First-principles data

Formula & Symmetry & Theory & Calculated band gap [eV] \\
\hline
MgNi & P63/mmc & DFT (LDA) & 0.00 \\